Simulation summary

| Compound | Space group | Case | Functional | Remark | Result |
|---|---|---|---|---|---|
| Cr-for-Ga substitution at the (10-10) 180° domain wall of wurtzite-structure GaN | - | IDB* zigzag wall, q = 0, 99 Å² of wall per defect | LDA on r2SCAN+rVV10 geometries | not checked against measurements; one structure has almost no gap | defect binding energy at the domain wall, where positive values favour binding 0.285 eV; energy difference between the two domains (absolute value) 0.001 eV |
| amorphous In-Ga-Zn oxide (In:Ga:Zn = 1:3:2) | - | O atom (bonded to 2 Ga and 1 Zn; 3.84 Å from the defect) at interstitial H (charge -1; as a hydroxyl; nearest metals Ga at 2.4 Å, In at 2.7 Å, In at 2.8 Å, Ga at 3.1 Å and Zn at 3.4 Å) | DFT (r2SCAN) | not checked against measurements; a learned potential made the glass; metals trap two of the electrons, and in HSE06 such forms are almost never as stable as charge +1; without the cell's charged background, about 0.2 eV higher per unit of positive charge; with the core hole its sign may differ | initial-state O 1s core-level binding energy shift relative to the O average in the defect-free film 0.11 eV; initial-state ΔBE(O 1s) vs. the same atom without the defect 0.03 eV |
| the gas-phase dissociative ionization e⁻ + CoF2(OH) → CoF(OH)⁺ + F + 2 e⁻ | - | - | B2GP-PLYP-D3(BJ)//ωB97X-D3(BJ) | not checked against measurements | 0 K thermochemical threshold energy 13.16 eV |
| OH-terminated α-cristobalite SiO2(101) bearing 4.9 single Si–OH groups per square nanometer | - | Sn atom (in C6H20HfN3O3Sn; bonded to 3 O and N, and to 2 O of the surface) of the adsorbed product of the step Sn-O-H* + Hf(NMe2)4 → Sn-O-Hf(NMe2)3* + HNMe2 (earlier: SnCl4 binds at O-H and loses Cl as HCl, then H2O replaces the grafted group's Cl with OH, releasing HCl (three times)), surface coverage 0.61 nm⁻² | r2SCAN ΔSCF on r2SCAN+rVV10 geometries | its lab check passed, but had no case like this; its calibration, in a metal, may not carry over; the product may have lower forms; less sure, as electrons probably drifted into a level that the hole pulls down | binding energy Eb of the tin 3d5/2 level with respect to the vacuum level of the surface without adsorbates (calibrated to one measured line) 492.85 eV |
| gas-phase reaction SiH3(iBu) → SiH3 + iBu | - | - | a collision-limit estimate on PBE0-D3(BJ) | not checked against measurements | upper limit of log10 k∞ (k∞ in s⁻¹) at 200 °C -18.6; upper limit of log10 k∞ (k∞ in s⁻¹) at 300 °C -12.1; upper limit of log10 k∞ (k∞ in s⁻¹) at 400 °C -7.4 |
| reaction Al(SiH3)2(g) → Al(SiH3)(g) + SiH3(g) | - | - | B2GP-PLYP-D3(BJ)//ωB97X-D3(BJ) | not checked against measurements | energy required to break the bond at T = 0 K 1.68 eV |
| bare Si(100), with buckled dimers (p(2×2)) | - | Cl atom (in Cl2Ge; bonded to Ge, and to Si of the surface; one of 2 alike) of reacted GeCl4 (split into Cl2Ge (on Si) and 2 × Cl (on Si)), coverage 0.85 per nm² | PBEsol ΔSCF on r2SCAN+rVV10 geometries | not checked against measurements; other products may be lower | Cl 2p3/2 core-level shift (CLS) from the line of Cl bound to Ge in gas-phase GeCl4 -2.03 eV |
| Al | Fm-3m | in tension along [210], other stresses relaxed | DFT (r2SCAN) | not checked against measurements | engineering tensile strain at peak stress 12.5 % |